* the gas-phase reaction Ge(OiPr)4 → Ge(OH)(OiPr)3 + propene: ωB97M(2)//PBE0-D3(BJ) (remark: not checked against measurements) molar enthalpy of reaction, Δ_rH_m, at 298 K 66.6 kJ/mol
* gaseous LaF2⁺, singlet, cation of: lanthanum difluoride: ωB97X-D3(BJ) zero-point energy 0.083 eV
* P in place of one Al atom in the top plane of the Al/Sc-terminated Al3Sc(111) surface: rev-vdW-DF2 vertical position of P above the clean surface's outermost atoms -0.25 angstrom, displacement Δr of P from its nominal lattice site 0.26 angstrom, minimum P–Sc interatomic distance 2.74 angstrom, minimum P–Al interatomic distance 2.86 angstrom, Bader net atomic charge Q(P) -1.47 e, max. host atom displacement 0.15 angstrom
* low-density non-crystalline InGaZnO4 (mass density 5.24 g/cm³), O atom (bonded to 2 In and 1 Ga; 3.60 Å from the defect) at an O vacancy (charge 0; the missing O was bonded to 1 In, 1 Ga and 1 Zn; nearest metals Ga at 1.5 Å, In at 1.9 Å, Zn at 3.0 Å, Zn at 3.4 Å and Zn at 3.7 Å): r2SCAN (remark: not checked against measurements; a learned potential made the glass; with the core hole its sign may differ) O 1s binding energy shift in the initial-state approximation, relative to the O mean in the pristine film 0.24 eV, initial-state chemical shift of the O 1s XPS binding energy from the same atom's defect-free value -0.10 eV
* β-Si3N4(0001) with 6.0 OH and 6.0 NH per nm², reaction [C4H12NSi]* + Ru(tmm)(CO)3 → [C4H12NSi]Ru(tmm)(CO)2* + CO (Ru(tmm)(CO)3 = tricarbonyl(trimethylenemethane)ruthenium) at a full inhibitor layer of bis(dimethylamino)dimethylsilane (bound by SiMe2(NMe2)2 + H* → SiC4H12N* + C2H7N; 2.0 per nm²), 1.50 nm² cell: ωB97M-V//r2SCAN+rVV10 (remark: not checked against measurements; an unconfirmed saddle; the slab has a lower form) energy of the transition state with respect to the separated reactants 1.42 eV, ΔE‡ (from the adsorbed state) 1.84 eV
* reaction in which HF2⁻, accompanied by NH4⁺, splits the Si–N bond of the silicon nitride model fragment Si(OH)3-NHSiH3 in an aqueous medium, 3 further explicit waters, etchant at 1 mol/L, its parts already together, associative path: ωB97M-V/C-PCM//B3LYP-D4 (remark: this method missed its lab check; in ωB97M-V/SMD it lies below a neighboring minimum, so is no barrier from that side) TS3 free energy vs. free reactants (Si-N bond rupture, 25 °C) -4.4 kJ/mol
* Cu(111) (clean surface), ordered monolayer of the carboxylic acid C11H5F17O2 (R-COOH → RCOO* + ½ H2, R = 1H,1H,2H,2H-perfluorodecyl), 3.64 molecules per nm², 2 per cell: rev-vdW-DF2 (remark: this kind of calculation missed its lab check; such changes were mostly too negative) work function difference (coated minus uncoated) 1.13 eV
* aqueous cleavage of the Si-O bond of Si(CH3)(OCH3)(CH2OC(O)(C(CH3)(=CH2)))-OCH3 by OH⁻, 3 further explicit waters, etchant at 1 mol/L, associative path: PBE0-D3(BJ)/SMD//B3LYP-D4 (remark: this method missed its lab check; the change with temperature is unreliable) common logarithm of the transition-state theory (TST) rate per bond per second in 1 molar etchant at 80 °C 2.0
* isolated system of one neutral iron atom and one neutral rhenium atom, lowest electronic state found, classical scattering by the repulsive part of the potential, Re striking Fe at rest, by laboratory energy: scalar-relativistic r2SCAN (remark: not checked against measurements) elastic stopping cross section at 433 eV 597 eV Å², elastic stopping cross section at 1300 eV 1200 eV Å², elastic stopping cross section at 4334 eV 2370 eV Å², elastic stopping cross section at 13003 eV 3980 eV Å²
* rock salt AlN with Mg on 4.17% of the cation sites and Zr on 4.17% of the cation sites, stress-free, one quasi-random Al44Mg2Zr2N48 cell: HSE06 on r2SCAN+rVV10 geometries (remark: not checked against measurements) valence band edge relative to the wurtzite VBM, with levels aligned at the anions 0.76 eV, conduction band minimum relative to that of the wurtzite phase, anion-aligned -0.37 eV
* amorphous SiO2 slab with 4.1 Si-bound CH3 groups per nm² of surface, etch step (*O)3Si(CH3) + HCl(g) → (*O)2SiCl(CH3) + *OH (HCl breaking the Si-O back bond), at the Si that starts bonded to O at 1.62, O at 1.64, O at 1.67 and C at 1.85 Å, whose 1.62 Å bond breaks, 1.45 nm² cell: HSE06-D3(BJ)//r2SCAN+rVV10 with a ωB97M-V cluster correction (remark: r2SCAN+rVV10 missed its lab check on barriers; a higher saddle may lie on the way; may include the release of crowding strain; one patch of a glass that a learned potential made; one site of one small amorphous model; the saddle covers only part of the step) intrinsic activation barrier (referenced to the adsorbed reactants) 1.21 eV, energy of the transition state with respect to the infinitely separated reactants 0.91 eV, Ea (reverse) 0.26 eV
* RP Ba3Hf2O7, (001) film at 0% biaxial strain, space group I4/mmm, the ideal Ruddlesden-Popper cell's axes a ≤ b: LDA (remark: the same calculation in PBEsol on the r2SCAN+rVV10 structure missed its lab check) optical dielectric constant along the a axis 4.54, b-axis optical permittivity 4.54, ε∞ along c 4.61